Computed values

Formula	System	Functional	Result
cluster of 3 Bi atoms on Mo(110) precovered with 0.5 ML of O at threefold sites in a (2×1) pattern	lowest-energy structure lying parallel to the surface	r2SCAN+rVV10	minimum Bi–Bi distance within the cluster 3.01 Å; shortest bond length to surface Mo 2.79 Å; net atomic charge summed over the cluster, Bader method 0.16 e; net Hirshfeld spin moment of the cluster 0.0 μ_B; E<sub>adh</sub>, frozen free-cluster reference (positive = bound) 6.20 eV
Bi_3 cluster on the hydroxylated (-111) surface of monoclinic HfO<sub>2</sub> with 2.3 nm⁻² terminal OH and 2.3 nm⁻² bridging OH	most stable structure that is 3D or stands on the surface	r2SCAN+rVV10	minimum Bi–Bi distance within the cluster 2.92 Å; shortest bond length to surface O 2.28 Å; net atomic charge summed over the cluster, Bader method 0.13 e; net Hirshfeld spin moment of the cluster 0.8 μ_B; E<sub>adh</sub>, frozen free-cluster reference (positive = bound) 1.31 eV